1. orthorhombic WAuCuTe₄ (space group Ama2, orthorhombic): r²SCAN mass per unit volume 7.38 g/cm³, formation energy with respect to competing phases 47 meV/atom, energy of cohesion 3.54 eV atom⁻¹